breaking of the Si-Si bond in SiF3-SiH2PH2 by HF2⁻ in water (P-doped silicon modelled as a cluster), with 3 extra explicit water molecules and 1 M etchant, via an associative route by ωB97M-V/SMD//B3LYP-D4 (remark: this method missed its lab check; no saddle was found, so a constrained structure stands in for it) => electronic energy of the first transition state (Si-F bond formation) relative to the separated reactants -28.2 kJ mol⁻¹
Cl⁻-induced scission of the Al–O bond of Al(OH)2(H2O)-OSi(OH)3 (a model cluster for Al silicate) in water, 3 added explicit waters, c(etchant) = 1 mol/L, via initial addition of the new group to the metal by ωB97M-V/SMD//B3LYP-D4 (remark: this method missed its lab check; includes the metal's uptake of water; the metal may hold too few waters; forms with a further bridge, which can be much lower, were left out) => E_elec rel. to isolated reactants (TS1, Al-Cl formation/H transfer) -30.7 kJ mol⁻¹
the aqueous cleavage of the Si-Br bond of Si(SiH3)3-Br (a cluster model of silicon after a halogen's etch) by acid hydrolysis with H3O⁺, 4 further explicit waters, etchant at 1 mol/L, associative path by ωB97M-V/SMD//B3LYP-D4 (remark: this method missed its lab check; no saddle was found, so a constrained structure stands in for it; probably too high, as the hydronium must stay beside the bond) => electronic energy of the first transition state (Si-O bond formation) relative to the separated reactants -17.8 kJ mol⁻¹
aqueous cleavage of the Zn-O bond of Zn(OH)(H2O)2-OIn(OH)2(H2O) (a cluster model of an oxide of In, Ga, Zn or Sn, such as IGZO or ITO) by H2O2 (keeping its O-O bond), 3 added explicit waters, c(etchant) = 1 mol/L, via initial addition of the new group to the metal by ωB97M-V/SMD//B3LYP-D4 (remark: this method missed its lab check; includes the metal's uptake of water; the metal may hold too few waters; forms with a further bridge, which can be much lower, were left out) => electronic energy of the first transition state (Zn-O bond formation) relative to the separated reactants -67.7 kJ mol⁻¹, ΔEel(INT1, bond intact, new non-aqua ligand on the metal) vs. separated reactants -71.5 kJ mol⁻¹, electronic energy of the hydrogen-transfer transition state (TS2) referenced to the infinitely separated reactants -70.5 kJ mol⁻¹, electronic energy of the second intermediate (bond intact, new non-water ligand on the metal) relative to separated reactants -78.5 kJ mol⁻¹, TS3 electronic energy (Zn-O bond breaks, vs. free reactants) -43.9 kJ mol⁻¹
aqueous Ga(OH)2(H2O)-NHGa(OH)2(H2O) + F⁻ reaction (Ga–N cleavage, GaN cluster model), 3 added explicit waters, c(etchant) = 1 mol/L, via initial addition of the new group to the metal by ωB97M-V/SMD//B3LYP-D4 (remark: this method missed its lab check; includes the metal's uptake of water; the metal may hold too few waters; forms with a further bridge, which can be much lower, were left out) => electronic energy of the first transition state (Ga-F bond formation) relative to the separated reactants -65.7 kJ mol⁻¹
H3PO4-aided attack of water that breaks the Ge–Ge bond of the Ge cluster model GeH(GeH3)2-GeH3 in the aqueous phase, 3 extra explicit H2O, [etchant] = 1 M, direct route, no adduct by ωB97M-V/SMD//B3LYP-D4 (remark: this method missed its lab check; no saddle was found, so a constrained structure stands in for it) => electronic energy of the first transition state relative to the separated reactants (Ge-O forms and Ge-Ge breaks) 134.8 kJ/mol
hydrolysis of the Si–O bond in Si(OH)3-OSn(OH)3 (tin silicate cluster model) by water in aqueous solution, +3 explicit H2O, pure H2O, associative by ωB97M-V/SMD//B3LYP-D4 (remark: this method missed its lab check; includes the metal's uptake of water; the metal may hold too few waters; forms with a further bridge, which can be much lower, were left out) => electronic energy of the first transition state (Si-O bond formation) relative to the separated reactants -47.6 kJ mol⁻¹, Eel(INT1, adduct) − Eel(separated reactants) -49.1 kJ mol⁻¹, electronic energy of the hydrogen-transfer transition state (TS2) referenced to the infinitely separated reactants -50.4 kJ mol⁻¹, relative electronic energy of the second intermediate (adduct, separated reactants set to zero) -72.5 kJ mol⁻¹, TS3 electronic energy (Si-O bond breaks, vs. free reactants) -60.0 kJ mol⁻¹
aqueous Ge-O scission with the HF/H3O⁺ pair as the etchant (Ge(SiH3)3-OH cluster for SiGe), 3 more waters included explicitly, 1 mol dm⁻³ etchant with its components already associated, proceeds associatively by ωB97M-V/SMD//B3LYP-D4 (remark: this method missed its lab check; no saddle was found, so a constrained structure stands in for it) => E_elec rel. to isolated reactants (TS1, Ge-F formation/H transfer) -37.1 kJ mol⁻¹
Si–H bond scission by HF2⁻(aq) in the Si(OSiH3)2(SiH3)–H cluster representing the native oxide of Si, with 3 extra explicit water molecules and 1 M etchant, via an associative route by ωB97M-V/SMD//B3LYP-D4 (remark: this method missed its lab check) => E_elec rel. to isolated reactants (TS1, Si-F formation/H transfer) -23.2 kJ mol⁻¹, electronic energy of the intermediate adduct with respect to the isolated reactants -39.3 kJ mol⁻¹, electronic energy of TS2 (Si–H bond cleavage and H transfer) relative to separated reactants 0.5 kJ mol⁻¹